Simulation summary

C6H4AgN3O3 (P-1) was studied in r2SCAN+rVV10, where its bulk modulus equals 29 GPa.
Pr4CuBr5 (C2/m) was studied in r2SCAN+rVV10, where its reflectance (450 nm) equals 20 %, its reflectance (550 nm) equals 18 %, its reflectance (633 nm) equals 17 % and its reflectance (650 nm) equals 16 %.
RbLiBeI4 (P21/m) was studied in r2SCAN+rVV10, where its electrons per atom (filled shells, Rb 4p) equals 6.0, its band centre from the valence band top (filled shells, Rb 4p) equals -10.49 eV, its electrons per atom (filled shells, I 5p) equals 5.4 and its band centre from the valence band top (filled shells, I 5p) equals -1.66 eV.
Ag3Zn5 (Cmmm) was studied in r²SCAN, where its wavelength (dip in reflectance) equals 580 nm and its reflectance (dip in reflectance) equals 65 %.
Within r²SCAN, Zr6Ga2B (P-62m) is found to have a net magnetic moment of 0.0 μB/atom.
Within r²SCAN, β-NaVO3 (Pnma) is found to have a shear modulus of 23.0 GPa, a Young's modulus of 57.0 GPa, a Poisson ratio of 0.24, a density of 2.96 g/cm³, a hydrostatic bulk modulus of 27.8 GPa and a universal anisotropy index of 1.7. In experiments on it, the density is 2.92 g/cm³ (β, metamunirite, calculated from unit cell, X-ray).
Ruthenium-99 Mössbauer spectra of W5RuIr6 (Immm) was studied in r²SCAN, where its isomer shift against Ru metal (Ru) equals -0.15 mm/s, its quadrupole coupling (Ru) equals 0.11 mm/s, its field gradient Vzz (Ru) equals 1.37 ×10²¹ V/m² and its field gradient's asymmetry (Ru) equals 0.35.
Ba2Cu3VS6 (C2/c) was studied in r²SCAN, where its distance to the next valence band equals 0.04 eV.
MnPd6Au3 (Pbam) was studied in r²SCAN, where its nearest neighbours (Mn–Pd) equals 2.71 Å and its nearest neighbours (Pd–Au) equals 2.75 Å.
Within r²SCAN, Ag2Au3Ga2 (C2/m) is found to have an elastic constant (C11) of 146 GPa, an elastic constant (C12) of 85.6 GPa, an elastic constant (C13) of 109 GPa, an elastic constant (C22) of 92.6 GPa, an elastic constant (C23) of 85.6 GPa and an elastic constant (C33) of 183 GPa.
Within r²SCAN, Hf3V3N (Fd-3m) is found to have a states at Fermi level with spin-orbit coupling of 0.89 per eV per atom and a cohesive energy with spin-orbit coupling of 5.85 eV/atom.
Ti3Ir5 (Cmmm) was studied in r²SCAN, where its electrons per atom (filled shells, Ti 3d) equals 2.8, its band centre from the Fermi level (filled shells, Ti 3d) equals -3.01 eV, its electrons per atom (filled shells, Ir 5d) equals 7.9 and its band centre from the Fermi level (filled shells, Ir 5d) equals -3.52 eV.
Co5Pt (P4/mmm) was studied in r²SCAN, where its interband ε2 (3 eV) equals 16 and its interband ε2 (5 eV) equals 4.5.
Within r2SCAN+U, Zn3Fe3(AsO4)4 (P21/c) is found to have a bulk modulus of 65 GPa.
YCu2F8 (I422) was studied in r²SCAN, where its interband ε2 (0.5 eV) equals 0.06, its interband ε2 (0.75 eV) equals 0.00, its interband ε2 (1 eV) equals 0.01, its interband ε2 (1.25 eV) equals 0.20, its interband ε2 (1.5 eV) equals 0.52 and its interband ε2 (2 eV) equals 0.11.
MnFe15 (Pm-3m) was studied in r²SCAN, where its bulk modulus equals 163 GPa.
Pd8Ag2Al (C2/m) was studied in r²SCAN, where its mean Bader basin volume (Pd) equals 16.2 Å³, its mean Bader basin volume (Ag) equals 15.2 Å³ and its mean Bader basin volume (Al) equals 6.9 Å³.
ordered GeI0.5Br1.5 (C2/m) was studied in r2SCAN+rVV10, where its hole mass (along b) equals 1.4 m_e, its hole mass (at 16° from the normal to the ab plane) equals 1.7 m_e and its hole mass (at 16° from a) equals 2.2 m_e.
SrNb4O6 (P4/mmm) was studied in r²SCAN, where its interband ε2 (0.5 eV) equals 5.8, its interband ε2 (0.75 eV) equals 5.8, its interband ε2 (1 eV) equals 5.8, its interband ε2 (1.25 eV) equals 10, its interband ε2 (1.5 eV) equals 10 and its interband ε2 (2 eV) equals 14.
V6PtAl5 (Immm) was studied in r²SCAN, where its mean Bader charge (V) equals 0.37 e, its mean Bader charge (Pt) equals -3.00 e and its mean Bader charge (Al) equals 0.16 e.
Sc8Rh (I4/mmm) was studied in r²SCAN, where its magnetisation equals 0.027 T and its spin polarisation at Fermi level equals 0.0 %.
Within r2SCAN+rVV10, La6Bi2ON (Fm-3m) is found to have an electrons per atom (filled shells, Bi 6p) of 3.5, a band centre from the Fermi level (filled shells, Bi 6p) of -2.97 eV, an electrons per atom (filled shells, O 2p) of 4.7, a band centre from the Fermi level (filled shells, O 2p) of -5.43 eV, an electrons per atom (filled shells, N 2p) of 3.8 and a band centre from the Fermi level (filled shells, N 2p) of -3.36 eV.
Sc4Ru3Sn (R-3m) was studied in r²SCAN, where its interband ε2 (3 eV) equals 13 and its interband ε2 (5 eV) equals 11.
CuCr2O7·2H2O (P21/c) was studied in r2SCAN+rVV10, where its energy above hull equals 0.0 meV/atom, its cohesive energy equals 4.29 eV/atom and its density equals 3.11 g/cm³. In experiments on CuCr2O7(H2O)2 (P-1), the density is 2.286 g/cm³ (triclinic).